Calculated properties

* Rb2MnNp2S6 in #12: r2SCAN+rVV10 hole mass (along b) 19 m_e, hole mass (along a) 30 m_e
* double perovskite La2CoMnO6 in #14: r2SCAN+U hole mass (at 2° from a) 0.91 m_e, hole mass (along b) 0.93 m_e, hole mass (at 2° from the normal to the ab plane) 1.5 m_e
* RaPbSe2 in #25: r2SCAN+rVV10 hole mass (along b) 0.26 m_e, hole mass (along a) 0.90 m_e, hole mass (along c) 1.2 m_e
* Li3CuFe2O6 in #12: r2SCAN+U hole mass (along b) 1.1 m_e, hole mass (at 22° from [101]) 3.3 m_e
* MgZn2Br6·6H2O in #71: r2SCAN+rVV10 hole mass (along a) 1.3 m_e, hole mass (along c) 13 m_e, hole mass (along b) 15 m_e
* NaLaSn2Se4 in P2/m: r2SCAN+rVV10 hole mass (at 9° from c) 0.34 m_e, hole mass (at 9° from the normal to the bc plane) 0.64 m_e, hole mass (along b) 1.6 m_e
* NaLiTeCl6 in #163: r2SCAN+rVV10 hole mass (in the ab plane) 7.5 m_e, hole mass (along c) 38 m_e
* Bi2PdO4 in P4/ncc: DFT-r2SCAN hole mass (in the ab plane) 17 m_e, hole mass (along c) 0.39 m_e
* Mg2CoWO6 in #14: r2SCAN+U hole mass (at 11° from c) 9.6 m_e, hole mass (along b) 16 m_e, hole mass (at 11° from the normal to the bc plane) 25 m_e
* Cu2HfTeSeS in C2/m: DFT-r2SCAN hole mass (along b) 0.11 m_e, hole mass (at 4° from c) 0.57 m_e, hole mass (at 4° from the normal to the bc plane) 3.8 m_e
* TlYHgS3 in #63: r2SCAN+rVV10 hole mass (along a) 1.2 m_e, hole mass (along b) 1.2 m_e, hole mass (along c) 1.6 m_e
* CaAgPdF6 in #15: DFT-r2SCAN hole mass (at 27° from a) 1.4 m_e, hole mass (at 5° from [101]) 2.6 m_e, hole mass (along b) 46 m_e